Crystal, System, Method, Remark, Quadrupole interaction constant C_Q of the ⁷¹Ga nucleus [MHz]
low-density a-InGaZnO4 (ρ = 5.53 g/cm³), "Ga atom (bonded to 4 O; 3.28 Å from the defect) at interstitial H (charge -1; as H on metal; nearest metals Zn at 1.6 Å, Zn at 1.7 Å, In at 2.3 Å, Ga at 3.3 Å and Zn at 3.5 Å)", LAK on r2SCAN geometries, such values missed their lab check; a learned potential made the glass; usually not the lowest form at this charge, 13.3